Simulation summary

| Formula | Symmetry | System | Functional | Remark | Result |
|---|---|---|---|---|---|
| diamond cubic silicon | Fd-3m | defect pair of a substitutional Te impurity and a monovacancy, total magnetic moment 2 μB for q = 0 and 1 μB for q = -1 | HISS | the spin is unsure; such values missed their lab check | reorganisation energy λ for q = 0, starting at the q = -1 equilibrium geometry 0.21 eV; dimensionless Huang–Rhys coupling constant S for the defect relaxing in charge state 0 from its charge -1 geometry 11; ħω_eff, charge state q = 0, along the 0/-1 configuration coordinate 18 meV; reorganisation energy λ for q = -1, starting at the q = 0 equilibrium geometry 0.18 eV; dimensionless Huang–Rhys coupling constant S for the defect relaxing in charge state -1 from its charge 0 geometry 10; ħω_eff, charge state q = -1, along the 0/-1 configuration coordinate 17 meV |
| monoclinic hafnium oxide | P2₁/c | defect pair of a H interstitial and a H interstitial, spin state with total moment 1 μB for defect charge +1 and 0 μB for defect charge 0, metastable form of the defect at charge +1 | DD-r²SCAN | one charge is never the lowest (negative U); such values missed their lab check | reorganisation energy λ for q = 0, starting at the q = +1 equilibrium geometry 4.60 eV |
| alpha-alumina | R-3c | Os dopant on an Al site, total magnetic moment 1 μB for q = -2 and 0 μB for q = -3 | HSE06 | one charge is never the lowest (negative U); from an extrapolated curve; such values missed their lab check | reorganisation energy λ for q = -3, starting at the q = -2 equilibrium geometry 2.81 eV |
| beta-silicon nitride | - | Bi dopant on a Si site, total magnetic moment 0 μB for q = -1 and 1 μB for q = -2 | HISS | it has rearranged away from the named sites; such values missed their lab check | reorganisation energy λ for q = -1, starting at the q = -2 equilibrium geometry 1.12 eV; dimensionless Huang–Rhys coupling constant S for the defect relaxing in charge state -1 from its charge -2 geometry 31; ħω_eff, charge state q = -1, along the -1/-2 configuration coordinate 31 meV; reorganisation energy λ for q = -2, starting at the q = -1 equilibrium geometry 1.08 eV; dimensionless Huang–Rhys coupling constant S for the defect relaxing in charge state -2 from its charge -1 geometry 35; ħω_eff, charge state q = -2, along the -1/-2 configuration coordinate 26 meV |
| InGaZnO4 | P2/m | Tc on Ga's site, with its cations ordered, net spin 2 μB at charge +2 and 3 μB at charge +1 | HSE06 | such values missed their lab check | reorganisation energy λ for q = +2, starting at the q = +1 equilibrium geometry 1.34 eV; dimensionless Huang–Rhys coupling constant S for the defect relaxing in charge state +2 from its charge +1 geometry 36; ħω_eff, charge state q = +2, along the +2/+1 configuration coordinate 34 meV; ħω_eff, charge state q = +1, along the +2/+1 configuration coordinate 33 meV; emission bandwidth at 0 K for hole capture by a center of charge +1 0.52 eV |
| 4H-SiC | P63mc | As on Si's site next to a vacancy of C, on the hexagonal site of C and the hexagonal site of Si, net spin 0 μB at charge +1 and 1 μB at charge 0 | DD-r²SCAN | such values missed their lab check | reorganisation energy λ for q = +1, starting at the q = 0 equilibrium geometry 0.56 eV; dimensionless Huang–Rhys coupling constant S for the defect relaxing in charge state +1 from its charge 0 geometry 14; ħω_eff, charge state q = +1, along the +1/0 configuration coordinate 35 meV; reorganisation energy λ for q = 0, starting at the q = +1 equilibrium geometry 0.60 eV; dimensionless Huang–Rhys coupling constant S for the defect relaxing in charge state 0 from its charge +1 geometry 14; ħω_eff, charge state q = 0, along the +1/0 configuration coordinate 38 meV |
| low quartz (silica) | - | missing Si atom, total magnetic moment 0 μB for q = -2 and 1 μB for q = -3 | HSE06 | a lower electronic state was found; an unsure charge correction; from an extrapolated curve; such values missed their lab check | reorganisation energy λ for q = -3, starting at the q = -2 equilibrium geometry 4.33 eV |
| wurtzite gallium nitride | P6₃mc | Pd dopant on a Ga site, total magnetic moment 2 μB for q = -1 and 1 μB for q = -2 | DD-r²SCAN | such values missed their lab check | reorganisation energy λ for q = -1, starting at the q = -2 equilibrium geometry 0.56 eV; dimensionless Huang–Rhys coupling constant S for the defect relaxing in charge state -1 from its charge -2 geometry 12; ħω_eff, charge state q = -1, along the -1/-2 configuration coordinate 38 meV; reorganisation energy λ for q = -2, starting at the q = -1 equilibrium geometry 0.54 eV; dimensionless Huang–Rhys coupling constant S for the defect relaxing in charge state -2 from its charge -1 geometry 13; ħω_eff, charge state q = -2, along the -1/-2 configuration coordinate 36 meV |